Calculated properties

Crystal & Symmetry & Case & Functional & Remark & Result \\
\hline
RbK2P & Fm-3m & - & MACE-MPA-0 (machine-learned potential) & without LO-TO splitting & highest zone-center phonon 150 cm-1 \\
K$_2$PbGeBr$_6$ & R3 & P = 6 GPa & PBEsol+D3 & - & calculated band gap 2.53 eV \\
NbAuLi & Cmme & P = 6 GPa & PBEsol & - & density of states within about 0.2 eV of the Fermi level 0.495 states/eV per atom \\
ScVO2Br2 & Pmm2 & - & HSE06+D3(BJ) & - & largest spin moment on one atom 1.871 μB \\